DFT results

Task: estimate the HISS result for a missing Se atom near the interface between an amorphous Al2O3 overlayer and monolayer WSe2 (d = 1.6 Å from interface 1 into ML WSe2) (remark: one site in one model; shallow levels aren't counted; includes a wider rearrangement of the stack).
Answer: stable charge with the Fermi level at the VBM of monolayer WSe2 0.00 e and stable charge with the Fermi level at the CBM of monolayer WSe2 -1 e